DFT results

At the HSE03 level, B2 CoAl shows a volume per atom of 11.1 Å³/atom.
At the DFT (PBEsol) level, intermetallic Co2PdAl3 [No. 123] shows a lowest zone-center optical phonon frequency (negative if imaginary) of 103.3 cm^-1.